Simulation summary

[PBEsol] Zn2Pt2La [P4/mmm], neutral Pt-site vacancy, 30-atom cell, from the pure elements: ΔEf = 2.16 eV